At the r2SCAN+rVV10 level, the reaction H(g) → H(surface) on initially bare Ir(111), after adsorbing 1.3 H per nm² (0.76 nm² cell) (remark: this method missed its lab check) shows a mean reaction energy (from zero up to this coverage) of -2.96 eV.